When manganese silicon nitride (space group #122) is calculated with r2SCAN, the formation energy from the elements is -1.0 eV atom⁻¹.
When OsW2Te4 (space group #2) is calculated with r2SCAN+rVV10, the formation energy from the elements is -0.1 eV atom⁻¹.
When Mo3Sb5Te2 (space group I4/mmm) is calculated with r2SCAN+rVV10, the formation energy from the elements is -0.2 eV atom⁻¹.
When ZnBeSi2N4 (space group #4) is calculated with HSE06, the formation energy from the elements is -1.1 eV atom⁻¹.
When RbTaS2 (space group #194) is calculated with r2SCAN, the formation energy from the elements is -1.3 eV atom⁻¹.
We ran r2SCAN+rVV10 on SrSn2Bi2 (space group R-3m) and found that its formation energy from the elements is -0.4 eV atom⁻¹.
We ran r2SCAN on SnBrF (space group Pnma) and found that its formation energy from the elements is -1.6 eV atom⁻¹.
We ran r2SCAN+rVV10 on arsenic(III) oxychloride (space group #19) and found that its formation energy from the elements is -1.1 eV atom⁻¹.
We ran r2SCAN on Ca7Si3O (space group #63) and found that its formation energy from the elements is -0.9 eV atom⁻¹.
We ran r2SCAN+rVV10 on CsFeAlH6 (space group C2/m) (no spin) and found that its formation energy from the elements is -0.2 eV atom⁻¹.
When Ca2AuP (space group #225) is calculated with r2SCAN, the formation energy from the elements is -1.0 eV atom⁻¹.
We ran r2SCAN on SmAgBi2 (space group P4/nmm) and found that its formation energy from the elements is -0.6 eV atom⁻¹.